First-principles data

the gas-phase reaction HN(CH3)2 + cyclo[OSiH2OSiH2OSiH2] → CH3N(CH3)SiH2OSiH2OSiH2OH, second reactant: a molecular model of a siloxane ring of three Si; surface modeled: silica
functional: PBE0-D3(BJ)//ωB97X-D3(BJ)
remark: not checked against measurements
Δ_rH(298 K): 6.4 kJ mol⁻¹

melt-quenched amorphous InGaZnO4 (quench rate 270 K/ps), In atom (bonded to 6 O at 2.09 to 2.19 Å), quenched, defect-free, sample ID 7
functional: r²SCAN
remark: such values missed their lab check, which had only other elements; a learned potential made the glass; the sign means little, as η is near 1
indium-115 quadrupolar coupling C_Q: 141 MHz
EFG tensor asymmetry: 0.91

detachment of (CH3)3CN from the Mo adatom of Mo((CH3)3CN)* on Mo(111), with (CH3)3CN remaining on the surface
functional: harmonic transition-state theory on rev-vdW-DF2
remark: this method missed its lab check on barriers
log10 of the forward rate constant in s⁻¹ at 200 °C: 4.0
log10 of the forward rate constant in s⁻¹ at 300 °C: 5.5
log10 of the forward rate constant in s⁻¹ at 400 °C: 6.6
log10 k_b (s⁻¹ per site, unit coverages) at 300 °C: 7.5

NH3 on fluorinated α-Al2O3(0001) (5.1 terminal and 5.1 bridging F per nm²), adsorbed as the whole molecule, 0.73 per square nanometre
functional: r2SCAN+rVV10
remark: a bond of the surface opens
deformation energy of the surface: 1.05 eV
molecular deformation energy on adsorption: 0.00 eV
interaction energy between the distorted adsorbate and distorted surface: -2.76 eV
nonlocal vdW term of the adsorption energy: -0.15 eV
ΔZPE of adsorption: 0.15 eV
highest adsorbate harmonic frequency: 3512 cm-1

tricarbonyl(1,3-cyclohexadiene)ruthenium adsorbed on Si0.5Ge0.5(100)-(2×1), with one H on each dimer atom, coverage 0.82 per nm², intact
functional: RPBE-D3//r2SCAN+rVV10
remark: not checked against measurements; one random arrangement of the alloy
E_ads (negative for stable adsorption): -0.46 eV

Si2ON2 (space group Cmc21), P on O's site
functional: r2SCAN with HSE06 band edges
remark: such peaks were too low in GaN; this method missed its lab check on levels
luminescence band maximum for radiative capture of an electron by the defect with charge 0: 2.58 eV

O-deficient site (V_O) with added N close to the a-SiO2/a-InGaZnO4 interface, 2.2 Å deep in a-InGaZnO4, measured from interface 1
functional: HSE
remark: one site in one model; not checked against measurements
dissociation energy for release of a free N atom, defect charge q = 0 in both initial and final states: 3.70 eV
E_b(N) at E_F = E_C of a-InGaZnO4 (vs. free N atom, E_b > 0 means bound): 4.63 eV

In-Ga-Zn oxide (amorphous, 3:1:1 metal atomic ratio), Zn atom (neighbours O at 1.90, 1.97, 2.00, 2.17 and 2.40 Å; nearest metal Zn at 2.92 Å), quenched, defect-free, sample ID 4
functional: HSE06 ΔSCF on r2SCAN geometries
remark: not checked against measurements; a learned potential made the glass
Zn 2p core-level shift (CLS) from the mean Zn binding energy in the pristine film: -0.33 eV

gas-phase ion-pair formation e⁻ + SnH3(OiPr) → SnH2(OiPr)⁺ + H⁻ + e⁻
functional: r2SCAN-D4//ωB97X-D3(BJ)
remark: not checked against measurements
thermodynamic threshold (T = 0 K): 9.51 eV

aqueous-phase attack of the HF2⁻ ion that cleaves the Si–N bond of Si(NH2)2F-NHSiH3 (a cluster representing silicon nitride), 3 additional explicit water molecules, 1 M etchant, associative mechanism
functional: B3LYP-D4/C-PCM
remark: this method missed its lab check; probably overstates the barrier, as another protonated group would leave first; another path, with a much lower barrier, may be taken instead; ωB97M-V's Si-N barriers are far below those from measured etch rates
ΔG(lower → upper point) at T = 25 °C using the barrier-determining pair from ωB97M-V: 71.0 kJ mol⁻¹

gas-phase reaction Si(NCO)(OMe)3 → Si(OMe)3 + NCO
functional: ωB97M-V//PBE0-D3(BJ)
remark: not checked against measurements
bond dissociation enthalpy (BDE) at 298 K: 541.1 kJ mol⁻¹
ΔG_rxn at 298 K and 1 bar: 493 kJ mol⁻¹
ΔG_rxn at 500 K and 1 bar: 459 kJ mol⁻¹
ΔG_rxn at 700 K and 1 bar: 425 kJ mol⁻¹

gaseous SnBrI2, name: bromodiiodotin
functional: ωB97M-V//ωB97X-D3(BJ)
remark: not checked against measurements
vertical ionization potential: 8.54 eV
adiabatic ionization potential: 7.89 eV
AEA: 3.94 eV

titanium disilicide (TiSi2) (space group Fddd, orthorhombic), vacant Si site (VSi), cell axes in order of increasing length a, b, c
functional: r2SCAN + transition-state theory with r2SCAN vibrations
remark: this method missed its lab check on diffusion in compounds
lg D of the migrating defect in the [010] direction (b axis), D in cm² s⁻¹, 300 °C: -5.5

gas-phase ion-pair formation e⁻ + AlCl(NEtMe) → AlCl⁻ + NEtMe⁺ (rearranged) + e⁻
functional: r2SCAN-D4//ωB97X-D3(BJ)
remark: not checked against measurements
thermodynamic threshold (T = 0 K): 7.04 eV

β-gallium(III) oxide (space group C2/m, monoclinic), O-site N paired with a vacant Ga site (NO–VGa), charge -1, spin 1/2, on the Ga site with 4 O at a mean 1.84 Å and the O site with 3 Ga at a mean 1.87 Å, about C1 symmetry, nucleus: Ga with 5 O at 1.92 to 2.01 Å and 1 N at 2.12 Å, part of the defect, 2.12 Å from the atom with the most spin
functional: DD-PBE0 on HSE06 geometries
remark: this charge is never the stable one
C_Q(⁶⁹Ga): -21.7 MHz
∫(ρ↑ − ρ↓) dV over the atom's Voronoi cell: -0.003 electrons

the gas-phase dissociation InCl2(NC4H8) → InCl2 + NC4H8, ligand: pyrrolidino
functional: r2SCAN-D4//ωB97X-D3(BJ)
remark: not checked against measurements
bond dissociation energy (BDE) at 0 K: 2.02 eV

AlHF2_ads → AlHF_ads + F_ads on aluminum-terminated Al3Ta(110)
functional: r2SCAN+rVV10//rev-vdW-DF2
remark: the same calculation in rev-vdW-DF2 missed its lab check; the top lies below the separated reactants or products
activation energy from the adsorbed reactant: 0.78 eV
energy of the activated complex relative to the reactant in the gas phase: -1.61 eV

Sc5Sn3 (space group P63/mcm, hexagonal), geometry optimized at the r²SCAN level
functional: r2SCAN + SOC
Sharvin conductance per unit area through the (0001) plane: 0.217 ×10¹⁵ S/m²
Sharvin conductance per unit area through the (10-10) plane: 0.189 ×10¹⁵ S/m²
Sharvin conductance per unit area through the (11-20) plane: 0.188 ×10¹⁵ S/m²
Sharvin conductance per unit area through the (10-11) plane: 0.209 ×10¹⁵ S/m²

gas-phase reaction e + GeH3I → GeH3 + I⁺ + 2e
functional: PBE0-D3(BJ)//ωB97X-D3(BJ)
remark: not checked against measurements
thermodynamic threshold (T = 0 K): 13.22 eV

gas-phase dissociative electron attachment e⁻ + SiCpH3 → SiH3⁻ + Cp
functional: PBE0-D3(BJ)//ωB97X-D3(BJ)
remark: not checked against measurements
thermodynamic threshold (T = 0 K): 1.55 eV

gaseous W(NH2)3⁻, anion of: triamidotungsten
functional: ωB97M-V//ωB97X-D3(BJ)
GS spin multiplicity: 3

monoclinic (P21/c) ZrO2, clamped to the polar phase's (001) plane at -1% biaxial strain, in its own lowest orientation
functional: r²SCAN
remark: not checked against measurements
shortest edge length of the pseudo-cubic unit cell: 5.021 Å
middle pseudocubic lattice parameter: 5.233 Å
largest of the three pseudocubic cell lengths: 5.351 Å

a-Si3N4 surface bearing 4.3 NH2 groups and 4.3 NH groups per nm², reaction N-H* + Mo(NMe2)4 → N-Mo(NMe2)3* + HNMe2 (Mo(NMe2)4 = tetrakis(dimethylamido)molybdenum) at a full inhibitor layer of acetylacetone (enol) (bound by Hacac + NH2* → C5H7O2* + NH3; 3.4 per nm²), less one molecule per cell,, in-plane cell area 1.16 nm², pressure of the gas 10 Pa
functional: transition-state theory on HSE06-D3(BJ)//r2SCAN+rVV10
remark: not checked against measurements; its edge-sharing tetrahedra may be unusually reactive; one patch of a glass that a learned potential made; the slab has a lower form; with estimated vibrations
E_a(from adsorbed state, 250 °C) in the Arrhenius rate law: 3.51 eV
log k (base 10, k in s⁻¹) for the surface reaction from the adsorbed state at 250 °C: -20.8
log10 of the probability of reaction per gas-surface collision at 250 °C: -35.5

a 6-atom Ru cluster on α-cristobalite SiO2(101) with 4.9 NH2 per nm², lowest form found, unreacted with the surface
functional: r2SCAN+rVV10
remark: this method missed its lab check; may include a change of the surface itself; an atom lies within the surface; includes the cost of raising sunken adatoms to the surface; the surface is metastable, as it has a lower form
energy released per atom when isolated adatoms aggregate into the cluster (positive if exothermic): 1.92 eV
energy cost of splitting off one atom as an isolated adatom: 3.11 eV

gas-phase dissociative electron attachment e⁻ + AlMe(nPr) → AlMe + nPr⁻
functional: B2GP-PLYP-D3(BJ)//ωB97X-D3(BJ)
remark: not checked against measurements
thermodynamic threshold (T = 0 K): 1.78 eV

gas-phase reaction SiMe3Cl + HF → SiMe2FCl + CH4
functional: CCSD(T)//PBE0-D3(BJ)
ΔH_rxn at 298 K: -145.4 kJ mol⁻¹

clean TiN(100), reaction Mo(NtBu)2(NMe2)2 → Mo(NtBu)2(NMe2)* + NMe2* (Mo(NtBu)2(NMe2)2 = bis(tert-butylimido)bis(dimethylamido)molybdenum) at a full inhibitor layer of acetic acid (bound by AcOH → C2H3O2* + ½ H2; 5.6 per nm²), less one molecule per cell,, A = 1.78 nm² per cell
functional: optB88-vdW//r2SCAN+rVV10
remark: not checked against measurements
adsorbed-product state energy with respect to the isolated reactants: -0.10 eV

Mg-for-Al substitution at the (10-10) 180° domain wall of wurtzite-structure AlN, inversion domain boundary of zigzag IDB* type, charge state -1, wall area per defect 185 Å², wall advancing as a flat plane
functional: r2SCAN on r2SCAN+rVV10 geometries
remark: not checked against measurements; uncorrected for its images' field, which can attract the wall
easier-direction activation barrier for a domain-wall step across the defect: 5.668 eV
activation energy of the single wall step that crosses the defect, taken in the harder direction: 5.867 eV
maximum cumulative energy rise as the domain wall passes the defect, easier direction: 6.095 eV
ΔE_barrier for the DW to pass the defect, overall, harder direction: 6.095 eV

SiFI(ads) → SiF(ads) + I(ads) on Si-terminated PtSi(011) (axes b < a < c)
functional: RPBE//rev-vdW-DF2
remark: not checked against measurements
ΔE_r (each adsorbed species calculated separately): -0.46 eV

titanium aluminide (TiAl) (space group P4/mmm, tetragonal), O interstitial (O_i), energetically preferred site, O with 1 Al and 4 Ti neighbors
functional: r²SCAN
remark: run without spin, though r2SCAN would give the crystal moments; rough, from a coarse k-mesh
trace of the relaxation volume tensor: 6.0 Å^3

wurtzite AlN:In with 25% cation substitution and In columns running along the c axis, zero stress, Al36In12N48 supercell, homogeneous polarization switching via the layered hexagonal phase
functional: DFT-LDA
remark: the same calculation in r2SCAN+rVV10 missed its lab check; real films switch at far lower fields
theoretical intrinsic coercivity from the steepest slope of the polarization-reversal path, forward: 37.2 MV/cm
homogeneous-switching coercive field from the path's steepest slope, backward: 37.1 MV/cm

Si32C16O48H32 supercell representing OSG (SiCOH) with one CH2 bridge per three oxygen bridges, reaction Si-O + H2 → Si-H + H-O of one molecule with one Si-O bond, at the top of the reaction barrier for one typical 1.63 Å bond, first shell of attacked Si: 4 O, of departing O: 2 Si, starting angle at O 144°
functional: r2SCAN+rVV10
remark: the glass is a bond-switching model
net charge on the attacked Si by Bader partitioning: 3.22 e
partial charge (Bader) on the leaving O: -1.54 e
Bader effective charge of the attacking H atom from the molecule: -0.64 e
transferred-H Bader charge: 0.60 e